Computed values

With r2SCAN meta-GGA, we obtain for Ti4C2PS (space group P-6m2) an interband ε2 (3 eV) of 12 and an interband ε2 (5 eV) of 11.
With r2SCAN meta-GGA, we obtain for LaY2Mg (space group P4/mmm) a width of hyperbolic range of 0.00 eV and a mean interband ε2 from 800 to 2500 nm of 32.